Computed values

Within LAK on r²SCAN geometries, a Ga atom (bonded to 4 O; 3.48 Å from the defect) at an O vacancy holding one H (charge +1; as H on metal; the missing O was bonded to 1 In and 3 Ga; nearest metals Ga at 2.0 Å, Ga at 2.3 Å, Ga at 2.4 Å, In at 2.5 Å and Ga at 3.7 Å) in amorphous InGaZnO4 (remark: such values missed their lab check; a learned potential made the glass) is found to have a quadrupole interaction constant C_Q of the ⁷¹Ga nucleus of 17.4 MHz.